Computed values

CsEuBr2Cl (Pnma); r2SCAN+rVV10; highest magnetic moment on any atom: 6.86 μB; magnetisation μ$_{0M}$: 0.44 T; energetic preference for ferromagnetism over the lowest-lying alternative ordering: 1 meV per magnetic atom